Calculated properties

compound	case	method	remark	minimum Hf–I bond length [Å]	longest Hf–I bond length [Å]	shortest Hf–O bond length to the surface [Å]	largest Hf(adsorbate)–O(surface) bond distance [Å]	z coordinate relative to the highest non-hydrogen atom of the slab without adsorbate [Å]
hydroxylated α-Al2O3(0001) surface with 15.3 bridging OH groups per nm²	Hf atom (in HfI3; bonded to 3 I, and to 3 O of the surface) of the adsorbed product of the step O-H* + HfI4 → O-HfI3* + HI, θ = 0.73 nm⁻²	r2SCAN+rVV10	the product may have lower forms	2.79	2.91	1.95	2.25	1.5
4H-SiC(0001), with one OH on each top Si atom	Hf atom (bonded to 4 I, and to 3 O of the surface) of intact adsorbed HfI4, coverage 1.02 per nm²	r2SCAN+rVV10	an idealized termination	2.79	2.94	2.29	2.40	1.7